Calculated properties

- ordered Cs0.25Rb0.75Au (R-3m, No. 166): HSE06 calculated band gap 0.72 eV